[BLYP] Sr2IrZn [R3m, no. 160], lanthanum substitutional on strontium (site 1 of 2), 1 out of 14 (remark: doubtful: it includes the strain energy of another functional's geometry): substitution energy E_sub = -0.24 eV
[r2SCAN+D3(BJ)-ATM] Ta5Nb3C4 [Cm]: DOS near E_F (about ±0.4 eV) = 0.278 states/eV per atom
[PBEsol] Y6RuRh5 [Cmmm, no. 65], (010) slab, 7.2 Å slab: γ_surf = 1.50 J/m^2
[r2SCAN] Sc4SbTe3 [Cmmm], neutral Sb vacancy, 32-atom cell, from the pure elements: E_form = 2.92 eV
[PBEsol] tin(IV) sulfide (SnS2) [Fd-3m, no. 227]: v_L (polycrystal) = 4.202 km/s, transverse acoustic velocity v_T in polycrystalline form = 2.487 km/s, θ_D^el = 287.9 K
[r2SCAN] Mo3Pt2Cu3 [P-4m2], Ga substituting for Pt (next to 8 Cu and 4 Mo), 1 in 8: DOS near E_F (about ±0.4 eV) = 0.574 states/eV per atom
[PBEsol] CaGaI3 [C2/m, no. 12], (110) slab, 12.9 Å slab: calculated E_g^dir = 2.973 eV
[HISS] vacancy-ordered double perovskite K2TiCl6 [Fm-3m], (111) surface, 11.2 Å film: calculated band gap E_g = 4.23 eV